First-principles data

| compound | case | theory | remark | minimum Zn(molecule)–H(inhibitor) distance [angstrom] | height of the precursor Zn atom above the topmost heavy atom of the undisturbed layer [angstrom] | net Bader charge on the adsorbed molecule [e] |
|---|---|---|---|---|---|---|
| amorphous Al2O3 with 7.2 OH per nm² | diethylzinc adsorbed on a full inhibitor layer of aniline (bound by aniline + OH* → C6H6N* + H2O; 4.5 per nm²), less one molecule per cell,, 1.11 nm² cell | r2SCAN+rVV10 | crowded by its periodic images; one patch of a glass that a learned potential made; the slab has a lower form | 2.71 | 1.0 | -0.02 |